Computed values

Cd4Zn4S7Se (P3m1) was studied in r²SCAN, where its formation energy equals -0.86 eV/atom.
Within PET-OMat-S (machine-learned potential), CsMgCuSe2 (Cmme) is found to have a lowest optical phonon at the zone centre (negative if imaginary) of -38.80 cm⁻¹.